{"compound": "splitting of surface-bound BH into boron and hydrogen adatoms on the (110) face of molybdenum precovered with 10.7 fluorine atoms per square nanometer", "system": "1.12 nm² cell", "method": "r2SCAN+rVV10//rev-vdW-DF2", "remark": "the same calculation in rev-vdW-DF2 missed its lab check on clean surfaces' barriers; the layer has a lower arrangement that the search missed; the barrier may be too high, as the path starts above the reactants' lowest state", "Ea,rev (from separately adsorbed products) [eV]": 0.55, "ΔEa,app (covered − clean), with gas-phase reference states [eV]": 0.55}